DFT results

compound, theory, remark, result
SiCl3OC(CH3)(CHC(CH3)(O)) adsorbed at the Co/Si-terminated (110) face of CoSi2, rev-vdW-DF2, "a lower, chelated state may have been missed", oxygen–silicon bond length in the adsorbate 1.62 angstrom; longest Si–Cl bond in the adsorbed species 2.07 angstrom
SiI3OC(CH3)(CHC(CH3)(O)) adsorbed on Si-terminated IrSi(011) (axes b < a < c), rev-vdW-DF2, "a lower, chelated state may have been missed", oxygen–silicon bond length in the adsorbate 1.61 angstrom; longest Si–I bond in the adsorbed species 2.53 angstrom
"SiH2OCH(CH3)2 adsorbed on the TiSi2 (131) facet terminated by silicon and titanium (C54 structure, a axis shortest, c axis longest)", rev-vdW-DF2, -, oxygen–silicon bond length in the adsorbate 1.79 angstrom; longest Si–H bond in the adsorbed species 1.67 angstrom